Computed values

Ba2YO3Cl (space group P4/nmm, no. 129) was studied in DFT-r2SCAN, where its nearest neighbours (Y–O) equals 2.15 Å, its nearest neighbours (Ba–O) equals 2.50 Å and its nearest neighbours (Y–Cl) equals 3.06 Å.
InSbSe (space group Cm, no. 8) was studied in r²SCAN+rVV10, where its nearest neighbours (In–Se) equals 2.64 Å and its nearest neighbours (In–Sb) equals 2.81 Å.
Within DFT-r2SCAN, La4SiO8 (space group Pnma, no. 62) is found to have a nearest neighbours (Si–O) of 1.64 Å and a nearest neighbours (La–O) of 2.27 Å.
Within DFT-r2SCAN, rutile RhO2 is found to have a nearest neighbours (Rh–O) of 1.95 Å.
BiCu2F6 (space group C2/m, no. 12) was studied in DFT-r2SCAN, where its nearest neighbours (Cu–F) equals 1.95 Å and its nearest neighbours (Bi–F) equals 2.29 Å.
Within DFT-r2SCAN, ε-HfH2 is found to have a nearest neighbours (Hf–H) of 2.04 Å.
Ge2TeSe (space group Pmc21) was studied in r²SCAN+rVV10, where its nearest neighbours (Ge–Se) equals 2.55 Å and its nearest neighbours (Ge–Te) equals 2.80 Å.
Within DFT-r2SCAN, Ce2US3 (space group P-3m1, no. 164) is found to have a nearest neighbours (U–S) of 2.82 Å and a nearest neighbours (Ce–S) of 2.87 Å.
ordered Cd0.5Zn0.5Se0.5S0.5 (space group P3m1, no. 156) was studied in DFT-r2SCAN, where its nearest neighbours (Zn–S) equals 2.43 Å, its nearest neighbours (Zn–Se) equals 2.45 Å and its nearest neighbours (Cd–S) equals 2.53 Å.
Within r²SCAN+rVV10, NH4CdCl3 (space group Pnma, no. 62) is found to have a nearest neighbours (N–H) of 1.02 Å, a nearest neighbours (H–Cl) of 2.26 Å and a nearest neighbours (Cd–Cl) of 2.54 Å.
Within DFT-r2SCAN, Na2GeO3 (space group Cmc21) is found to have a nearest neighbours (Ge–O) of 1.72 Å and a nearest neighbours (Na–O) of 2.29 Å.
SnTeSe4 (space group C2/m, no. 12) was studied in r²SCAN+rVV10, where its nearest neighbours (Sn–Se) equals 2.73 Å and its nearest neighbours (Te–Se) equals 2.81 Å.
Sr4Zr4O11 (space group P1, no. 1) was studied in DFT-r2SCAN, where its nearest neighbours (Zr–O) equals 2.07 Å and its nearest neighbours (Sr–O) equals 2.52 Å.